NaYCo$_4$O$_8$ [F$\bar{4}$3m], (001) in-plane biaxial strain of -2%; DFT (r2SCAN) (remark: doubtful); average electron effective mass: 1.12 mₑ
Ga3NAs2 [I-4m2], +0.8% biaxial strain in the (001) plane; DFT (r2SCAN); a: 3.785 Å; length of lattice vector c: 15.55 Å; D$_{calc}$: 5.560 g/cm³; average nearest-neighbor distance: 2.255 Å; shortest As–neighbor distance in the first coordination shell: 2.396 Å; d$_{max}$ from As to its first coordination shell: 2.400 Å
Hf$_4$O [Pm$\bar{3}$m]; MACE-MPA-0 (machine-learned potential); V/N: 18.0 A^3/atom
Na$_4$WO$_5$ [I4]; SevenNet-l3i5 (machine-learned potential); lowest ω$_{opt}$(Γ) (< 0 if imaginary): 142.0 1/cm
TaMoReSe$_6$ [Cm], shear strain of +1.5% between the [001] and [010] directions; HLE17; calculated band-gap energy: 0.54 eV
spinel nickel germanate; PBEsol+U; net magnetization: 0.57 μ_B/atom
orthorhombic Ti3MoCN [Amm2, orthorhombic]; DFT-PBEsol; heat of formation: -0.97 eV/atom
AsS2 [C2/m], -1% uniaxial strain along [010]; evGW0@PBEsol; calculated band-gap energy: 1.48 eV